r²SCAN+rVV10 predicts that a substrate-free HfO2 film with a thickness of 8 cation layers, cut parallel to the (101) plane of the polar Pca21 crystal (polar c axis, coverage of 3 NH3 per 36 Å² on each face) (remark: not checked against measurements) has an E(parent bulk) − E(monoclinic P21/c bulk) of 44.8 meV per cation.
r²SCAN on r²SCAN+rVV10 geometries predicts that a substrate-free ZrO2 film with a thickness of 5 cation layers, cut parallel to the (100) plane of the polar Pca21 crystal (c as the polar axis, unpassivated) (remark: not checked against measurements) has an E(parent bulk) − E(monoclinic P21/c bulk) of 50.0 meV per cation.
r²SCAN on r²SCAN+rVV10 geometries predicts that a t-Hf0.5Zr0.5O2 (001) slab in vacuum (P42/nmc, 6 cation layers) (indices defined for lattice constants 3.6, 3.6, 5.2 Å, hafnium and zirconium occupying alternate planes, double-sided adsorption with 2 H2O per side in a 26 Å² cell) (remark: not checked against measurements) has an E(parent bulk) − E(monoclinic P21/c bulk) of 113.7 meV per cation.